First-principles data

r²SCAN+D3(BJ) run on AlScTe3 (space group No. 36) finished: conduction-band effective mass = 0.59 mₑ
HSE06 run on Al3As7Ga4 (space group No. 146), at 2 gigapascals finished: conduction-band effective mass = 0.33 mₑ
PBEsol run on Bi4Lu2O9 (space group No. 5), in the unit cell of La2Bi4O9 (remark: doubtful) finished: conduction-band effective mass = 0.75 mₑ
LDA run on B2K4LiNaP4 (space group No. 8), at 3 gigapascals finished: conduction-band effective mass = 0.85 mₑ